DFT results

DFT (r2SCAN) gives a regular O atom (as a self-trapping site) near the interface of amorphous Al2O3 on amorphous InGa3Zn2O8 (3.8 Å into the amorphous Al2O3 from interface 2, at a site bonded to 2 Al) (remark: one site in one model; one charge is only metastable; the glass itself may hold the carrier; the same calculation in HSE06 missed its lab check) a transition level above valence band of amorphous InGa3Zn2O8 (+1/0) of 0.11 eV.
hybrid DFT (HSE06) predicts that interstitial oxygen near the interface between amorphous HfO2 and the underlying amorphous InGa3Zn2O8 (3.1 Å into the amorphous HfO2 from interface 1, bonded to 1 Hf + 2 O at charge +2, bonded to 4 Hf at charge -2) (remark: one site in one model; the defect moves or rebonds away from this site; its depth differs with its charge; this method missed its lab check) has a transition level above valence band of amorphous InGa3Zn2O8 (+2/+1) of 1.52 eV, a transition level below conduction band of amorphous InGa3Zn2O8 (+2/+1) of 1.34 eV, a transition level above valence band of amorphous HfO2 (+2/+1) of 1.00 eV and a transition level below conduction band of amorphous HfO2 (+2/+1) of 4.55 eV.